DFT results

formula & system & functional & result \\
\hline
the product complex of the gas-phase ligand exchange ZnCl2 + Al(N(CH3)2)3 → Zn(N(CH3)2)Cl + Al(N(CH3)2)2Cl & singlet & ωB97X-D3(BJ) & Zn-Cl distance (bond that the reaction breaks) 4.49 Å; Zn-Cl Mayer bond order (bond that the reaction breaks) 0.00; Al-N distance (bond that the reaction breaks) 1.93 Å; Al-N Mayer bond order (bond that the reaction breaks) 0.63; Zn-N distance (bond that the reaction forms) 2.02 Å; Zn-N Mayer bond order (bond that the reaction forms) 0.57 \\
the gas-phase silylation ZnCl2 + Si2Cl6 → Zn(SiCl3)Cl + SiCl4 & - & ωB97X-D3(BJ) & Zn-Cl distance (reacting bond in the first reactant) 2.08 Å; Zn-Cl Mayer bond order (reacting bond in the first reactant) 1.10; Hirshfeld charge on the Zn in the first reactant 0.56 e; Si-Si distance (reacting bond in the second reactant) 2.31 Å; Si-Si Mayer bond order (reacting bond in the second reactant) 0.90; Hirshfeld charge on the Si at the reaction site in the second reactant 0.24 e \\